| Compound | Symmetry | Case | Theory | Remark | Result |
|---|---|---|---|---|---|
| Ir(C2H4)2Cp adsorbed on Ir(100) | - | - | rev-vdW-DF2 | this method missed its lab check | formation energy (against Ir(C2H4)2Cp(g)) -1.60 eV; ΔEf (vs. Ir(s), CH4(g), H2(g)) 9.19 eV |
| Si(100)-2×1 fully terminated by H–Si–Si–H dimers | - | reaction Si-H* + SiMe3(NHSiMe3) → Si-NHSiMe3* + SiHMe3 (ligand's swap with surface hydrogen), periodic cell with a 1.18 nm² cross section | HSE06-D3(BJ)//r2SCAN+rVV10 with a ωB97M-V cluster correction | not checked against measurements | Ea (from the adsorbed state) 1.99 eV; transition state energy ETS referenced to the non-interacting reactants 1.38 eV; reverse energy barrier from the product state before desorption 1.93 eV; overall activation energy (maximum energy increase from any state to any later state, including desorption) 1.99 eV |
| interstitial oxygen near the interface between amorphous HfO2 and the underlying amorphous InGaZnO4 | - | 0.8 Å into the amorphous InGaZnO4 from interface 2, bonded to 1 Hf + 1 In + 1 O at charge +1, bonded to 1 Ga + 2 Hf at charge -2 | TASK | one site in one model; includes a wider rearrangement of the stack; the defect moves or rebonds away from this site; its depth differs with its charge; the same calculation in HSE06 missed its lab check | effective U for charge state 0 1.79 eV |
| a-GaZnO (Ga:Zn = 5:1) | - | Ga atom (bonded to 4 O; 3.16 Å from the defect) at interstitial H (charge -1; as a hydroxyl; nearest metals Ga at 2.4 Å, Ga at 2.5 Å, Ga at 2.9 Å, Ga at 3.0 Å and Ga at 3.2 Å) | r2SCAN meta-GGA | not checked against measurements; a learned potential made the glass; metals trap two of the electrons; includes a lasting rearrangement of the glass; without the cell's charged background, about 0.2 eV higher per unit of positive charge; with the core hole its sign may differ | initial-state ΔBE(Ga 1s) vs. the Ga mean in the defect-free film 0.04 eV; Ga 1s BE shift (initial state only, same atom, defective minus pristine) 0.05 eV |
| Zn-substituted 3C-SiC (F-43m, 1.56% of the Si sublattice, dopant concentration 7.6×10²⁰ cm⁻³) | - | neutral dopants arranged periodically, fixed undoped r2SCAN cell, without spin-orbit interaction | LAK on r2SCAN geometries | not checked against measurements; the valence band edge is ill-defined | computed mean position of the second-lowest minority-spin-channel impurity band within the gap with respect to the valence-band top 0.55 eV; computed E_bottom of the second-lowest minority-spin in-gap impurity band measured from the VBM 0.46 eV; computed second-lowest minority-spin in-gap impurity band, top above E_VBM 0.64 eV; filling of the second-lowest minority-spin impurity band in the gap 4 %; localization on Zn of the next-to-lowest minority-spin impurity band in the gap 16 %; projection of the second-lowest minority-spin in-gap impurity band onto the atoms adjacent to Zn 38 % |
| Mn substituting for Co at the coincidence interface of Si-terminated CoSi2(111) with Ta-terminated WC-type TaN(0001) | - | 1 solute per 0.86 nm², 7:12 surface unit cell match, twist angle 10.9°, TaN strain -2.2% and -2.2% | r2SCAN meta-GGA | not checked against measurements; an idealized interface, with no sites tried inside the TaN | minimum segregation energy over all sites, relative to a substitutional site in bulk CoSi2 (negative if bound) -0.82 eV |
| β-Si3N4 (0001) facet functionalized with OH at 6.0/nm² and NH at 6.0/nm² | - | Cl atom (bonded to Zr; accepting 2 H bonds from O; one of 4 alike) of intact adsorbed ZrCl4, at a coverage of 0.67/nm² | HSE06 ΔSCF on r2SCAN+rVV10 geometries | not checked against measurements; the surface is metastable, as it has a lower form; a bond of the surface opens | Cl 2p3/2 core-level shift (CLS) from the line of Cl bound to Zr in gas-phase ZrCl4 -1.71 eV |
| gas-phase reaction AlH3(thf) → AlH3 + THF | - | thf: tetrahydrofuran | a collision-limit estimate on CCSD(T)//PBE0-D3(BJ) | not checked against measurements | maximum possible log10 k∞ at 200 °C, k∞ in s⁻¹ 5.1; maximum possible log10 k∞ at 300 °C, k∞ in s⁻¹ 7.2; maximum possible log10 k∞ at 400 °C, k∞ in s⁻¹ 8.6 |
| beta-Ga2O3 | - | C–Mg defect pair (C(O)–Mg(Ga)), charge 0, spin 1/2, on the O site with 3 Ga at a mean 1.91 Å and the Ga site with 6 O at a mean 2.00 Å, about C1 symmetry, nucleus: O with 3 Ga at 1.84 to 1.91 Å, 2.94 Å from the atom with the most spin | r2SCAN on HSE06 geometries | - | ¹⁷O CQ 6.36 MHz; Voronoi spin population of the atom 0.027 electrons |
| (111)-oriented polar orthorhombic Hf0.5Zr0.5O2 (space group Pca2_1) between short-circuited (0001)-oriented ruthenium electrodes | - | 6 cation planes thick, ordered alloy, hcp Ru strained to fit the film, single domain, polarization counted from cubic fluorite, with Ga in place of all the outermost cations and 1/2 O removed for each outermost cation at its top interface, at the bottom electrode | LDA on r2SCAN+rVV10 geometries | the same calculation in r2SCAN+rVV10 missed its lab check; an interface reacted; includes any change in the interface's bonding | electron barrier change ΔΦn upon polarization switching (away from the electrode minus toward it) -0.15 eV |
| reaction intermediate for cleavage of the Si–N bond in Si(OH)3-N(CH3)SiH3 (SiCN cluster model) by HF in aqueous solution | - | 3 further explicit waters, etchant at 1 mol/L, associative path; at this point: adduct | B3LYP-D4/C-PCM | - | r(Si–N_leaving) 1.970 Å; new Si–F bond length 1.711 Å; angle between the newly formed bond and the leaving-group bond 178 degrees |
| bare (111)-oriented rhodium surface | - | C atom (bonded to 3 H and Si; one of 3 alike) of intact adsorbed SiMe3(OH), at a coverage of 1.01/nm² | PBEsol ΔSCF on r2SCAN+rVV10 geometries | its lab check passed, but had no case like this | C 1s BE (vs. EF, one-point calibration to experiment) 283.81 eV |
| the third transition state in the aqueous cleavage of the Si-O bond of SiF-O at a corner of the prism Si6O9, on the edge between its two triangles, whose other corners bear H (a cluster model of SiO2) by F⁻ | - | 3 further explicit waters, etchant at 1 mol/L, associative path; at this point: Si-O breaks and 3 H transfers | B3LYP-D4/C-PCM | - | r(Si–O_leaving) 1.932 Å; magnitude of the unstable-mode frequency 381 cm⁻¹ |
| monoclinic ZrO2 | P2_1/c | C atom occupying an O lattice site (C(O)), O site, CN = 3 (Zr), d_avg = 2.09 Å, M = 0 μB (q = +6), 1 μB (q = +5) | HISS | it has rearranged away from the named sites; one charge is never the lowest (negative U); an unsure charge correction; the host also self-traps holes; such values missed their lab check | emission FWHM at 0 K for hole capture in charge state +5 0.83 eV |
| reaction MoHCp2* → MoH(Cp)* + (Cp)* on Mo(111) | - | - | harmonic transition-state theory on r2SCAN+rVV10//rev-vdW-DF2 | the same calculation in rev-vdW-DF2 missed its lab check on barriers; an adsorbate's ring lies on the surface, and has nearly left its metal | log10 of the forward rate constant in s⁻¹ at 200 °C 9.9; log10 of the forward rate constant in s⁻¹ at 300 °C 10.4; log10 of the forward rate constant in s⁻¹ at 400 °C 10.8 |
| In-Ga-Zn oxide (amorphous, 1:1:2 metal atomic ratio) | - | Zn atom (bonded to 4 O; 2.59 Å from the defect) at interstitial H (charge +1; as a hydroxyl; nearest metals Zn at 2.4 Å, Zn at 2.6 Å, Zn at 2.8 Å, Ga at 2.9 Å and In at 3.0 Å) | r2SCAN meta-GGA | such values missed their lab check; a learned potential made the glass; includes a lasting rearrangement of the glass | ⁶⁷Zn quadrupole coupling constant (C_Q) 18.0 MHz; asymmetry parameter η of the electric field gradient tensor 0.81 |
| bare α-quartz SiO2(0001), closed by siloxane bridges | - | reaction ZrCl4 → ZrCl3* + Cl* (dissociative adsorption), 1.44 nm² cell | r2SCAN+rVV10 | this method missed its lab check on barriers; may be largely strain | Ea (from the adsorbed state) 3.89 eV; transition state energy ETS referenced to the non-interacting reactants 3.48 eV; effective barrier (largest climb from any state to a later one along the reaction path) 3.89 eV |
| amorphous In-Ga-Zn oxide (In:Ga:Zn = 1:3:6) | - | O atom (neighbours Ga at 1.81 Å (which has 4 O), Zn at 1.90 Å (4 O), Zn at 1.97 Å (4 O); 2.46 Å from the defect) at an O vacancy (charge 0; the missing O was bonded to 2 Ga and 2 Zn; nearest metals Ga at 1.5 Å, Zn at 1.6 Å, Zn at 2.3 Å, Ga at 2.7 Å and Ga at 3.5 Å) | HSE06 ΔSCF on r2SCAN geometries | not checked against measurements; a learned potential made the glass | core-electron binding energy shift ΔCEBE of O 1s from the O mean in the defect-free film 0.00 eV |
| Al(C2H5)3Cl on θ-CuAl2(101), Al/Cu termination | - | - | optB88-vdW//rev-vdW-DF2 | the same calculation in rev-vdW-DF2 missed its lab check | formation energy relative to Al(s), CH4(g), HCl(g) and H2(g) 1.61 eV |
| atomic fluorine occupying a subsurface interstice of nickel/silicon-terminated NiSi(010) | - | in the b < a < c setting, the most weakly bound of 3 F adatoms per cell (5.2 nm⁻²), in its most stable site up to 2.15 Å beneath the surface, the others remaining adsorbed | RPBE on rescaled rev-vdW-DF2 geometries | the same calculation in rev-vdW-DF2 missed its lab check on pure metals; a host atom moved far off its site; metastable, as a structure with a displaced host atom lies lower | energy referenced to fluorine adsorbed on the surface 3.92 eV |
| SiHBr2(ads) → SiBr2(ads) + H(ads) on HfSi(210) (Si termination, b < c < a setting) | - | - | r2SCAN+rVV10//rev-vdW-DF2 | the same calculation in rev-vdW-DF2 missed its lab check | activation barrier relative to the adsorbed reactant 0.86 eV |
| SiH2(NEt2)2 adsorbed on a free monolayer of WSe2 | - | molecular adsorption, coverage 0.66 nm⁻² | ωB97M-V//r2SCAN+rVV10 | not checked against measurements | Ead (negative values indicate attraction to the surface) -0.82 eV |
| amorphous SiO2 on amorphous InGaZnO4 (model 2) | - | O vacancy with added H (charge +3; 0.3 Å into the amorphous InGaZnO4 from the interface; nearest its centre are H at 0.0 Å, O at 1.0 Å and Zn at 2.5 Å) in a stack | PBEsol on HSE06 geometries | atoms' shifts narrowly missed their lab check; one small model of the interface; includes a wider rearrangement of the stack; atoms move off their sites; the passivant doesn't stay bonded at the defect | initial-state contribution to the defect-induced O 1s binding-energy shift of an atom 3.5 Å from the defect's center 1.59 eV; initial-state contribution to the defect-induced O 1s binding-energy shift of an atom 3.6 Å from the defect's center 0.78 eV; initial-state contribution to the defect-induced Si 2p binding-energy shift of an atom 3.7 Å from the defect's center 0.90 eV; initial-state contribution to the defect-induced O 1s binding-energy shift of an atom 3.8 Å from the defect's center 1.02 eV |
| bare Ge(100), with buckled dimers (p(2×2)) | - | band of the symmetric C-H stretch of CH2 bonded to C and N (the higher in wavenumber of 2 such; 2 modes per cell) at the reacting site after the step Hf(NEtMe)4 → Hf(NEtMe)3* + NEtMe*, 1.3 nm² cell | r2SCAN+rVV10 | not checked against measurements; the product may have lower forms | integrated IR absorption intensity per cell, polarised along the surface normal 11 km/mol |